{"compound": "Ta3Al2Si4", "space_group": "C2", "system": "in the unit cell of Mo3Al2Si4", "method": "r2SCAN", "room-temperature resistivity [μΩ cm]": 9.2}
{"compound": "W2VSi6", "space_group": "C222", "method": "r2SCAN", "room-temperature resistivity [μΩ cm]": 32.0}
{"compound": "RuCuAl2", "space_group": "Cm", "system": "on the lattice of NiCuAl2", "method": "PBEsol", "room-temperature resistivity [μΩ cm]": 15.7}
{"compound": "HfZrSn", "space_group": "I4mm", "method": "r2SCAN", "room-temperature resistivity [μΩ cm]": 44.5}